At the PBEsol + Boltzmann transport with a constant mean free path level, CsCl-type AlNi (r2SCAN structure) (remark: not checked against measurements) shows a three-axis average of the transverse orbital MR at a field-mean free path product of 100 T nm of 0.45 %, a three-axis average of the transverse orbital MR at a field-mean free path product of 1000 T nm of 12 %, a longitudinal orbital MR ratio [ρ(B) − ρ(0)]/ρ(0) at Bℓ = 100 T nm, three-axis mean of 0.11 % and a longitudinal orbital MR ratio [ρ(B) − ρ(0)]/ρ(0) at Bℓ = 1000 T nm, three-axis mean of 4.8 %.
At the PBEsol + Boltzmann transport with a constant mean free path level, PdP3 (Im-3) (r2SCAN structure) (remark: not checked against measurements) shows a three-axis average of the transverse orbital MR at a field-mean free path product of 100 T nm of 3.8 %, a three-axis average of the transverse orbital MR at a field-mean free path product of 1000 T nm of 72 %, a longitudinal orbital MR ratio [ρ(B) − ρ(0)]/ρ(0) at Bℓ = 100 T nm, three-axis mean of 2.2 % and a longitudinal orbital MR ratio [ρ(B) − ρ(0)]/ρ(0) at Bℓ = 1000 T nm, three-axis mean of 32 %.
According to HSE06 + Boltzmann transport with a constant mean free path, AuLi2Sb (F-43m) (r2SCAN structure) (remark: not checked against measurements; its Fermi surface is small, so slight doping could change this greatly; the lattice has imaginary phonons at 295 K in one or more functionals) has a three-axis average of the transverse orbital MR at a field-mean free path product of 100 T nm of 15 %, a three-axis average of the transverse orbital MR at a field-mean free path product of 1000 T nm of 520 %, a longitudinal orbital MR ratio [ρ(B) − ρ(0)]/ρ(0) at Bℓ = 100 T nm, three-axis mean of 13 % and a longitudinal orbital MR ratio [ρ(B) − ρ(0)]/ρ(0) at Bℓ = 1000 T nm, three-axis mean of 180 %.
According to HSE06 + Boltzmann transport with a constant mean free path, NiAs-type LaI (r2SCAN structure) (remark: not checked against measurements; the structure isn't fully relaxed; without dispersion, so weakly bound layers or chains may lie too far apart) has a three-axis average of the transverse orbital MR at a field-mean free path product of 100 T nm of 4.5 %, a three-axis average of the transverse orbital MR at a field-mean free path product of 1000 T nm of 170 %, a longitudinal orbital MR ratio [ρ(B) − ρ(0)]/ρ(0) at Bℓ = 100 T nm, three-axis mean of 1.6 % and a longitudinal orbital MR ratio [ρ(B) − ρ(0)]/ρ(0) at Bℓ = 1000 T nm, three-axis mean of 26 %.
According to PBEsol + Boltzmann transport with a constant mean free path, ScPdGe (P-62m) (r2SCAN structure) (remark: not checked against measurements) has a three-axis average of the transverse orbital MR at a field-mean free path product of 100 T nm of 1.9 %, a three-axis average of the transverse orbital MR at a field-mean free path product of 1000 T nm of 45 %, a longitudinal orbital MR ratio [ρ(B) − ρ(0)]/ρ(0) at Bℓ = 100 T nm, three-axis mean of 1.0 % and a longitudinal orbital MR ratio [ρ(B) − ρ(0)]/ρ(0) at Bℓ = 1000 T nm, three-axis mean of 19 %.
According to PBEsol + Boltzmann transport with a constant mean free path, Cu8Rb3Se6 (C2/m) (r2SCAN structure, axes b < c < a) (remark: not checked against measurements) has a three-axis average of the transverse orbital MR at a field-mean free path product of 100 T nm of 2.5 %, a three-axis average of the transverse orbital MR at a field-mean free path product of 1000 T nm of 60 %, a longitudinal orbital MR ratio [ρ(B) − ρ(0)]/ρ(0) at Bℓ = 100 T nm, three-axis mean of 2.0 % and a longitudinal orbital MR ratio [ρ(B) − ρ(0)]/ρ(0) at Bℓ = 1000 T nm, three-axis mean of 42 %.
According to PBEsol + Boltzmann transport with a constant mean free path, L10 HgPt (r2SCAN structure) (remark: not checked against measurements) has a three-axis average of the transverse orbital MR at a field-mean free path product of 100 T nm of 0.49 %, a three-axis average of the transverse orbital MR at a field-mean free path product of 1000 T nm of 16 %, a longitudinal orbital MR ratio [ρ(B) − ρ(0)]/ρ(0) at Bℓ = 100 T nm, three-axis mean of 0.092 % and a longitudinal orbital MR ratio [ρ(B) − ρ(0)]/ρ(0) at Bℓ = 1000 T nm, three-axis mean of 1.8 %.
According to r2SCAN + Boltzmann transport with a constant mean free path, TlS (R-3m) (r2SCAN structure) (remark: not checked against measurements; without dispersion, so weakly bound layers or chains may lie too far apart; its Fermi surface is small, so slight doping could change this greatly; it has a gap, or nearly one, in some functional, so may be no metal) has a three-axis average of the transverse orbital MR at a field-mean free path product of 100 T nm of 3.9 %, a three-axis average of the transverse orbital MR at a field-mean free path product of 1000 T nm of 210 %, a longitudinal orbital MR ratio [ρ(B) − ρ(0)]/ρ(0) at Bℓ = 100 T nm, three-axis mean of 0.80 % and a longitudinal orbital MR ratio [ρ(B) − ρ(0)]/ρ(0) at Bℓ = 1000 T nm, three-axis mean of 11 %.
At the HSE06 + Boltzmann transport with a constant mean free path level, RhScGe (Pnma) (r2SCAN structure, axes b < a < c) (remark: not checked against measurements) shows a three-axis average of the transverse orbital MR at a field-mean free path product of 100 T nm of 0.84 %, a three-axis average of the transverse orbital MR at a field-mean free path product of 1000 T nm of 37 %, a longitudinal orbital MR ratio [ρ(B) − ρ(0)]/ρ(0) at Bℓ = 100 T nm, three-axis mean of 0.28 % and a longitudinal orbital MR ratio [ρ(B) − ρ(0)]/ρ(0) at Bℓ = 1000 T nm, three-axis mean of 9.2 %.
According to r2SCAN + SOC + Boltzmann transport with a constant mean free path, GaHf (Pbcm) (r2SCAN structure, axes c < b < a) (remark: not checked against measurements) has a three-axis average of the transverse orbital MR at a field-mean free path product of 100 T nm of 2.8 %, a three-axis average of the transverse orbital MR at a field-mean free path product of 1000 T nm of 66 %, a longitudinal orbital MR ratio [ρ(B) − ρ(0)]/ρ(0) at Bℓ = 100 T nm, three-axis mean of 0.97 % and a longitudinal orbital MR ratio [ρ(B) − ρ(0)]/ρ(0) at Bℓ = 1000 T nm, three-axis mean of 14 %.
According to HSE06 + Boltzmann transport with a constant mean free path, ScNi4Sn (F-43m) (r2SCAN structure) (remark: not checked against measurements) has a three-axis average of the transverse orbital MR at a field-mean free path product of 100 T nm of 1.6 %, a three-axis average of the transverse orbital MR at a field-mean free path product of 1000 T nm of 42 %, a longitudinal orbital MR ratio [ρ(B) − ρ(0)]/ρ(0) at Bℓ = 100 T nm, three-axis mean of 0.85 % and a longitudinal orbital MR ratio [ρ(B) − ρ(0)]/ρ(0) at Bℓ = 1000 T nm, three-axis mean of 17 %.
According to PBEsol + Boltzmann transport with a constant mean free path, vulcanite CuTe (Pmmn) (r2SCAN structure, axes a < b < c) (remark: not checked against measurements; without dispersion, so weakly bound layers or chains may lie too far apart; the lattice has imaginary phonons at 295 K in one or more functionals) has a three-axis average of the transverse orbital MR at a field-mean free path product of 100 T nm of 1.1 %, a three-axis average of the transverse orbital MR at a field-mean free path product of 1000 T nm of 36 %, a longitudinal orbital MR ratio [ρ(B) − ρ(0)]/ρ(0) at Bℓ = 100 T nm, three-axis mean of 0.88 % and a longitudinal orbital MR ratio [ρ(B) − ρ(0)]/ρ(0) at Bℓ = 1000 T nm, three-axis mean of 18 %.
At the LAK + Boltzmann transport with a constant mean free path level, TlLi (Pm-3m) (r2SCAN structure) (remark: not checked against measurements) shows a three-axis average of the transverse orbital MR at a field-mean free path product of 100 T nm of 0.98 %, a three-axis average of the transverse orbital MR at a field-mean free path product of 1000 T nm of 28 %, a longitudinal orbital MR ratio [ρ(B) − ρ(0)]/ρ(0) at Bℓ = 100 T nm, three-axis mean of 0.58 % and a longitudinal orbital MR ratio [ρ(B) − ρ(0)]/ρ(0) at Bℓ = 1000 T nm, three-axis mean of 16 %.
According to PBEsol + Boltzmann transport with a constant mean free path, In11Ni6La5 (Cmmm) (r2SCAN structure, axes c < a < b) (remark: not checked against measurements) has a three-axis average of the transverse orbital MR at a field-mean free path product of 100 T nm of 3.3 %, a three-axis average of the transverse orbital MR at a field-mean free path product of 1000 T nm of 75 %, a longitudinal orbital MR ratio [ρ(B) − ρ(0)]/ρ(0) at Bℓ = 100 T nm, three-axis mean of 1.3 % and a longitudinal orbital MR ratio [ρ(B) − ρ(0)]/ρ(0) at Bℓ = 1000 T nm, three-axis mean of 23 %.
According to HSE06 + Boltzmann transport with a constant mean free path, Pd2CaAs2 (I4/mmm) (r2SCAN structure) (remark: not checked against measurements) has a three-axis average of the transverse orbital MR at a field-mean free path product of 100 T nm of 0.46 %, a three-axis average of the transverse orbital MR at a field-mean free path product of 1000 T nm of 19 %, a longitudinal orbital MR ratio [ρ(B) − ρ(0)]/ρ(0) at Bℓ = 100 T nm, three-axis mean of 0.20 % and a longitudinal orbital MR ratio [ρ(B) − ρ(0)]/ρ(0) at Bℓ = 1000 T nm, three-axis mean of 9.6 %.
At the HSE06 + Boltzmann transport with a constant mean free path level, B2 RhMg (r2SCAN structure) (remark: not checked against measurements) shows a three-axis average of the transverse orbital MR at a field-mean free path product of 100 T nm of 0.32 %, a three-axis average of the transverse orbital MR at a field-mean free path product of 1000 T nm of 16 %, a longitudinal orbital MR ratio [ρ(B) − ρ(0)]/ρ(0) at Bℓ = 100 T nm, three-axis mean of 0.055 % and a longitudinal orbital MR ratio [ρ(B) − ρ(0)]/ρ(0) at Bℓ = 1000 T nm, three-axis mean of 1.8 %.